TiInLiO4 in Imma | r2SCAN | volume 11.8 Å³ per atom
actinium sulfide in Ia-3, treated as non-magnetic | HSE06 | volume 33.5 Å³ per atom